We ran PBE0-D3(BJ) on gaseous GaMe3(PH3) and found that its dipole moment is 2.98 D, its HOMO energy is -6.99 eV, its calculated HOMO-LUMO gap is 6.46 eV, its zero-point energy is 349.3 kJ/mol, its standard entropy at 298 K is 435 J/(mol K) and its harmonic wavenumber of the strongest infrared band is 741 cm-1.
When gaseous AsH2(OtBu) is calculated with PBE0-D3(BJ), the dipole moment is 1.41 D, the HOMO energy is -7.56 eV, the calculated HOMO-LUMO gap is 7.15 eV, the zero-point energy is 371.3 kJ/mol, the standard entropy at 298 K is 382 J/(mol K) and the harmonic wavenumber of the strongest infrared band is 2136 cm-1.
When gaseous Ti(NH3) (name: amminetitanium) is calculated with ωB97M-V without VV10//ωB97X-D3(BJ), the dipole moment is 4.38 D.
We ran ωB97M-V without VV10//ωB97X-D3(BJ) on gaseous CoMe(CO)2 (name: dicarbonyl(methyl)cobalt) and found that its dipole moment is 2.07 D.
We ran PBE0-D3(BJ) on gaseous BH2(NiPr2) and found that its dipole moment is 2.02 D, its HOMO energy is -7.23 eV, its calculated HOMO-LUMO gap is 7.02 eV, its zero-point energy is 572.6 kJ/mol, its standard entropy at 298 K is 399 J/(mol K) and its harmonic wavenumber of the strongest infrared band is 3131 cm-1.
When gaseous Al(OMe)2 (name: dimethoxoaluminium) is calculated with ωB97M-V without VV10//ωB97X-D3(BJ), the dipole moment is 1.16 D.
When gaseous GeCl2(NMe2)2 is calculated with PBE0-D3(BJ), the dipole moment is 2.53 D, the HOMO energy is -6.81 eV, the calculated HOMO-LUMO gap is 6.16 eV, the zero-point energy is 441.3 kJ/mol, the standard entropy at 298 K is 479 J/(mol K) and the harmonic wavenumber of the strongest infrared band is 2992 cm-1.
We ran PBE0-D3(BJ) on gaseous Cr(dmp)3 (dmp: 3-dimethylaminopropyl) and found that its dipole moment is 5.75 D, its HOMO energy is -5.29 eV, its calculated HOMO-LUMO gap is 4.89 eV, its zero-point energy is 1326.5 kJ/mol, its standard entropy at 298 K is 656 J/(mol K) and its harmonic wavenumber of the strongest infrared band is 2993 cm-1.
We ran ωB97X-D3(BJ) on gaseous WCl4I and found that its dipole moment is 0.39 D.
We ran ωB97M-V without VV10//ωB97X-D3(BJ) on gaseous WO2Br (name: bromodioxotungsten) and found that its dipole moment is 2.51 D.
When gaseous AlH2(Me-amd) (Me-amd: N,N'-dimethylacetamidinate) is calculated with ωB97X-D3(BJ), the dipole moment is 4.77 D.
We ran scalar-relativistic r2SCAN on an isolated pair of neutral Rb and Sn atoms (lowest electronic state found, positive if the Sn end is positive) and found that its dipole moment (0.7 Å apart) is -4.09 D, its dipole moment (0.8 Å apart) is -4.84 D, its dipole moment (0.9 Å apart) is -5.00 D, its dipole moment (1 Å apart) is -5.43 D, its dipole moment (1.1 Å apart) is -5.92 D and its dipole moment (1.2 Å apart) is -6.36 D.
We ran ωB97M-V without VV10//ωB97X-D3(BJ) on gaseous WOCl4(NHMe2) (name: tetrachloro(dimethylamine)oxotungsten) and found that its dipole moment is 4.64 D.
When an isolated neutral Mo–Xe atom pair (lowest electronic state found, positive if the Xe end is positive) is calculated with scalar-relativistic r2SCAN, the dipole moment (0.35 Å apart) is -4.07 D, the dipole moment (0.4 Å apart) is -4.13 D, the dipole moment (0.45 Å apart) is -3.70 D, the dipole moment (0.5 Å apart) is -3.57 D, the dipole moment (0.6 Å apart) is 1.00 D and the dipole moment (0.7 Å apart) is -0.34 D.
When an isolated pair of neutral Be and Tc atoms (lowest electronic state found, positive if the Tc end is positive) is calculated with scalar-relativistic r2SCAN, the dipole moment (0.1 Å apart) is 1.10 D, the dipole moment (0.125 Å apart) is 1.06 D, the dipole moment (0.15 Å apart) is 1.02 D, the dipole moment (0.2 Å apart) is 1.03 D, the dipole moment (0.25 Å apart) is 1.13 D and the dipole moment (0.3 Å apart) is 1.09 D.
We ran scalar-relativistic r2SCAN on an isolated neutral Lu–Tl atom pair (lowest electronic state found, positive if the Tl end is positive) and found that its dipole moment (1.6 Å apart) is -0.78 D, its dipole moment (1.8 Å apart) is -0.75 D, its dipole moment (2 Å apart) is -0.81 D, its dipole moment (2.2 Å apart) is -1.09 D, its dipole moment (2.4 Å apart) is -1.41 D and its dipole moment (2.6 Å apart) is -1.65 D.
When an isolated neutral Cr–Cs atom pair (lowest electronic state found, positive if the Cs end is positive) is calculated with scalar-relativistic r2SCAN, the dipole moment (1.3 Å apart) is -0.35 D, the dipole moment (1.4 Å apart) is -0.21 D, the dipole moment (1.5 Å apart) is 0.03 D, the dipole moment (1.6 Å apart) is 0.43 D, the dipole moment (1.8 Å apart) is 5.79 D and the dipole moment (2 Å apart) is 6.04 D.
When gaseous Ru(CO)4 is calculated with PBE0-D3(BJ), the dipole moment is 0.99 D, the HOMO energy is -6.85 eV, the calculated HOMO-LUMO gap is 3.72 eV, the zero-point energy is 86.2 kJ/mol and the standard entropy at 298 K is 409 J/(mol K).
We ran ωB97M-V without VV10//ωB97X-D3(BJ) on gaseous Ni(MeCp)2 (name: bis(methylcyclopentadienyl)nickel) and found that its dipole moment is 0.44 D.
We ran PBE0-D3(BJ) on gaseous BCl2(NHiPr) and found that its dipole moment is 3.21 D, its HOMO energy is -7.87 eV, its calculated HOMO-LUMO gap is 7.53 eV, its zero-point energy is 312.1 kJ/mol, its standard entropy at 298 K is 387 J/(mol K) and its harmonic wavenumber of the strongest infrared band is 1540 cm-1.
When gaseous MoI5 (name: molybdenum pentaiodide) is calculated with ωB97M-V without VV10//ωB97X-D3(BJ), the dipole moment is 2.10 D.
We ran ωB97M-V without VV10//ωB97X-D3(BJ) on gaseous Al(CF3)Cl2 (name: dichloro(trifluoromethyl)aluminium) and found that its dipole moment is 1.33 D.
We ran ωB97M-V without VV10//ωB97X-D3(BJ) on gaseous Zn(NMe2)2 (name: bis(dimethylamido)zinc) and found that its dipole moment is 0.01 D.
We ran ωB97M-V without VV10//ωB97X-D3(BJ) on gaseous PI (name: phosphorus monoiodide) and found that its dipole moment is 0.04 D.